When H interstitial in an amorphous In-Ti mixed oxide (In:Ti = 5:1 by moles of metal) (E_F at CBM, ½H2 as reference state, 155-atom structure no. 4) is calculated with HSE06 hybrid DFT (remark: a learned potential made the glass; not checked against measurements; includes a lasting rearrangement of the glass), the formation energy of a hydroxyl with two nearby trapped electrons at the most stable site in charge state -1 is 0.22 eV.
When H_i in a-In-Ga-Mg-O (In:Ga:Mg = 1:1:1) (E_F at CBM, ½H2 as reference state, 154-atom structure no. 3) is calculated with HSE06 hybrid DFT (remark: a learned potential made the glass; not checked against measurements), the lowest defect formation energy over all sites, charge state +1 is -0.65 eV and the energy of formation at the most favourable site (charge -1, only the hydride included at -1) is 0.48 eV.
We ran r2SCAN meta-GGA on H interstitial in an amorphous In-W mixed oxide (In:W = 5:1 by moles of metal) (E_F at CBM, ½H2 as reference state, 165-atom structure no. 3) (remark: a learned potential made the glass; not checked against measurements) and found that its lowest defect formation energy over all sites, charge state +1 is -0.95 eV, its energy of formation at the most favourable site (charge -1, only the hydride included at -1) is 0.51 eV and its formation energy of a hydroxyl with two nearby trapped electrons at the most stable site in charge state -1 is -0.44 eV.
We ran r2SCAN meta-GGA on H_int in a-InGaSnZnO, In:Ga:Sn:Zn = 2:1:1:2 (E_F at CBM, ½H2 as reference state, 145-atom structure no. 4) (remark: a learned potential made the glass; not checked against measurements) and found that its lowest defect formation energy over all sites, charge state +1 is -1.47 eV and its energy of formation at the most favourable site (charge -1, only the hydride included at -1) is 1.26 eV.
When H_i in a-In-Sn-Zn-O (In:Sn:Zn = 4:1:1) (mean over samples, Fermi level at the conduction band minimum, against ½H2) is calculated with DD-PBE0 (remark: a learned potential made the glass; not checked against measurements), the lowest defect formation energy over all sites, charge state +1 is -1.30 eV and the energy of formation at the most favourable site (charge -1, only the hydride included at -1) is 0.82 eV.
We ran HISS on interstitial H in amorphous In-Ge oxide (In:Ge = 5:1) (155-atom sample no. 2, Fermi level at the conduction band minimum, against ½H2) (remark: a learned potential made the glass; not checked against measurements) and found that its energy of formation at the most favourable site (charge -1, only the hydride included at -1) is 0.83 eV.
We ran HSE06 (relaxed in HSE06) on interstitial H in amorphous In-W-Zn oxide (In:W:Zn = 3:1:2) (mean over samples, Fermi level at the conduction band minimum, against ½H2) (remark: a learned potential made the glass; not checked against measurements; single trapped electrons weren't searched, and may be lower in hybrids) and found that its lowest defect formation energy over all sites, charge state +1 is -0.63 eV and its energy of formation at the most favourable site (charge -1, only the hydride included at -1) is 0.01 eV.
When interstitial H in a-InGaZnO4 at a reduced density of 5.53 g/cm³ (E_F at CBM, ½H2 as reference state, 168-atom structure no. 3) is calculated with HISS (remark: a learned potential made the glass; not checked against measurements), the lowest defect formation energy over all sites, charge state +1 is -0.80 eV.